Calculated properties

Task: estimate the DD-RSH-CAM result for neutral Au on the Br site (site 2 of 2) in orthorhombic AuCs4Br3 (Cmmm) (periodic cell with 32 atoms).
Answer: theoretical largest eigenvalue gap in the neighborhood of the Fermi level 4.977 eV and theoretical energy separation between the highest filled and lowest empty states 4.977 eV

Q: What does DFT (r2SCAN) give for Fe incorporated on the Zn sublattice (site 5 of 5) in triclinic Zn5CdS2Se4 (P1) (1 in every 10 substituted)?
A: The theoretical largest eigenvalue gap in the neighborhood of the Fermi level is 0.734 eV and the theoretical energy separation between the highest filled and lowest empty states is 0.734 eV.

Q: What does HISS give for rhombohedral ordered Mg0.5Cd0.5S0.5Te0.5 (R3m)?
A: The theoretical largest eigenvalue gap in the neighborhood of the Fermi level is 1.526 eV and the theoretical energy separation between the highest filled and lowest empty states is 1.526 eV.

Q: What does DFT (LDA) give for orthorhombic AlIn5P6 (Pmm2)?
A: The theoretical largest eigenvalue gap in the neighborhood of the Fermi level is 0.680 eV and the theoretical energy separation between the highest filled and lowest empty states is 0.680 eV.